| crystal | symmetry | system | method | result |
|---|---|---|---|---|
| Gd12Al20O47S | P1 | - | DFT-HSE06 | theoretical minimum vertical gap between the valence and conduction bands 4.80 eV; theoretical energy gap including spin-orbit interaction 4.79 eV |
| Y4ZnI5 | C2/m | - | r2SCAN+rVV10 | V/N 33.1 Å^3/atom |
| Mo2NiP(100) | P2_1/m | spin-restricted | DFT-r2SCAN | surface energy σ 2.10 J m-2 |
| AcSBr | P2_1/c | - | G0W0 from r2SCAN | theoretical E_g,dir − E_g (G0W0, no excitonic effects) 0.12 eV |